## CCHC adsorbed on the Rh(111) surface precovered with 6.0 × 10^14 N atoms/cm², 1.01 nm² cell
rev-vdW-DF2 results
remark: the layer has a lower arrangement that the search missed
shortest bond from adsorbate C to surface Rh: 1.94 Å
C-C bond length within the adsorbate: 1.44 Å
C-H bond length within the adsorbate: 1.09 Å